Computed values

[DFT (r2SCAN)] Si2GeSn in I2_12_12_1, No. 24, Si_Sn^{×}, 32-atom host supercell: mean outward shift of the defect site's first shell of neighbours = -0.166 Å, largest shift of a host atom = 0.171 Å
[DFT (r2SCAN)] PbSnS2 in C2/m, No. 12, Va_Sn^{×} (site 1 of 3), 48-atom host supercell: mean outward shift of the defect site's first shell of neighbours = 0.127 Å, largest shift of a host atom = 0.209 Å
[r2SCAN+D3(BJ)] NbW3S6Te2 in Cm, No. 8, Va_S^{×} (site 4 of 6), 24-atom host supercell: mean outward shift of the defect site's first shell of neighbours = -0.039 Å, largest shift of a host atom = 0.059 Å
[DFT (r2SCAN)] SrAuZnSi2 in I-4m2, No. 119, Va_Sr^{×}, 25-atom host supercell: mean outward shift of the defect site's first shell of neighbours = -0.036 Å, largest shift of a host atom = 0.093 Å
[DFT (r2SCAN)] Au5AgSb in P4/mmm, No. 123, Au_Ag^{×}, 28-atom host supercell: mean outward shift of the defect site's first shell of neighbours = 0.009 Å, largest shift of a host atom = 0.023 Å
[DFT-PBEsol] FePtCu2 in P4mm, neutral Cu vacancy (next to 8 Cu and 4 Pt), 32-atom cell: mean outward shift of the defect site's first shell of neighbours = -0.023 Å, largest shift of a host atom = 0.050 Å
[DFT (r2SCAN)] SnGe2Si13 in Cm, neutral Ge-on-Si antisite (site 3 of 9), 32-atom cell: mean outward shift of the defect site's first shell of neighbours = 0.030 Å, largest shift of a host atom = 0.038 Å
[DFT (r2SCAN)] HfTiGe in P31m, No. 157, Va_Ti^{×}, 27-atom host supercell: mean outward shift of the defect site's first shell of neighbours = -0.118 Å, largest shift of a host atom = 0.265 Å